Simulation summary

r2SCAN+D3(BJ) gives W₃Se₅Te (space group Cm) an average distance from Se to its 3 nearest neighbors of 2.534 Å.
DFT-PBEsol predicts that a neutral cobalt monovacancy (next to 10 Co and 2 Cr) in CrCo₇ (space group Fm3̄m) (32-atom cell) (remark: doubtful) has a mean radial shift ⟨Δr⟩ of the defect's first neighbours (negative if inward) of -0.037 Å and a maximum displacement of a host atom from its unrelaxed position of 0.075 Å.
DFT-HSE06 predicts that Au3Cu2 (space group I4/mmm) has a calculated band-gap energy of 0.00 eV.
DFT-r2SCAN gives the (10-10) surface of Ra2SrPo3 (space group P-3m1) (8.7 Å film) an EA of 2.97 eV.
HISS predicts that neutral iridium on the yttrium site in Y₂Ir₃Zn (space group R3̄m) (24-atom cell) has a density of states N(E) averaged over approximately EF ± 0.4 eV of 0.546 states/eV per atom.
DFT-HSE06 gives a neutral technetium monovacancy (6-fold site) in C14 Laves phase ScTc₂ (space group P6₃/mmc) (36-atom cell, Sc-rich) (remark: doubtful: it includes the strain energy of another functional's geometry) an E_form of 2.58 eV.
DFT-r2SCAN predicts that the (001) surface of CuIn4 (space group P4/nbm) (5.8 Å film) has a density of states N(E) averaged over approximately EF ± 0.2 eV of 0.437 states/eV per atom.
rev-vdW-DF2 gives neutral lithium in an interstitial position in ordered Mg₀.₃₇₅Cd₀.₆₂₅S₀.₇₅Se₀.₂₅ (space group Cm) (32-atom cell, from the pure elements) (remark: doubtful: it includes the strain energy of another functional's geometry) an E_form of 0.20 eV.